crystal  space group  case  method  remark  result
orthorhombic Zr3GaO  Cmcm  -  r²SCAN  -  density of states within about 0.4 eV of the Fermi level 0.520 states/eV per atom
Pt4PdZn5  P4/mmm  (110) surface, 8.0 Å film  HSE  -  work function 4.50 eV
tetragonal FeWO4Cl  P4/nmm  -  vdW-DF-cx  not the ground state; doubtful  hole mass (harmonic mean over directions) 2.508 m_e
(10-10) rhombohedral LaIr2PdAl4 surface  R-3m  thickness t = 6.1 Å  HISS  -  work function 3.40 eV
(010) orthorhombic MoCoNi2Si5 surface  Imm2  thickness t = 3.8 Å  r2SCAN+rVV10  doubtful: it includes the strain energy of another functional's geometry  surface energy 1.96 J/m2
monoclinic Fr2Na3I5  C2/m  -  PET-MAD-S 1.6 (machine-learned potential)  -  shear modulus (Hill average) 5.92 GPa; Young's modulus (Hill average) 15.47 GPa; Poisson's ratio (Hill average) 0.306; longitudinal speed of sound in a polycrystal 2.228 km/s; transverse speed of sound in a polycrystal 1.177 km/s; elastic Debye temperature 110.4 K
hexagonal NiCo2Ge2  P-6m2  -  r²SCAN  not the ground state  density of states within about 0.2 eV of the Fermi level 0.584 states/eV per atom; spin polarisation near the Fermi level -34.15 %; largest spin moment on one atom 1.360 μB
monoclinic Ga3Al3As5Sb  Pm  neutral Al vacancy (site 2 of 3), 24-atom cell, chemical potentials of the pure elements  MACE-MPA-0 (machine-learned potential)  -  formation energy 1.90 eV
monoclinic ordered Hf0.5Ti0.5Ge0.25Si1.75  C2  As-on-Ge substitution, substitution level 1/4  HISS  -  density of states within about 0.4 eV of the Fermi level 0.240 states/eV per atom
(100) tetragonal Ta8Ni surface  I4/mmm  thickness t = 9.5 Å  HSE  -  density of states within about 0.2 eV of the Fermi level 0.716 states/eV per atom
(110) orthorhombic Ag2HgGeS2Te2 surface  Fmm2  thickness t = 12.0 Å  HSE12  -  calculated band gap 2.11 eV
cubic ordered Al0.75Ga0.25As  P-43m  -  GGA-PBEsol  -  formation energy -0.40 eV/atom
NiCu11Sn4  Pmm2  neutral Sn-on-Cu antisite (site 2 of 6), 32-atom cell  AM05  -  density of states within about 0.4 eV of the Fermi level 0.270 states/eV per atom
rhombohedral Mg6S5Se  R3  -  r²SCAN  -  volume 23.1 Å³/atom
monoclinic Sn2ZrF8  C2/m  sheet, 2-layer  r2SCAN+rVV10  -  ionization energy 6.74 eV
(010) orthorhombic KSr2RuO5 surface  Immm  thickness t = 9.1 Å  HSE  not the ground state; doubtful: it includes the strain energy of another functional's geometry  surface energy 1.04 J/m2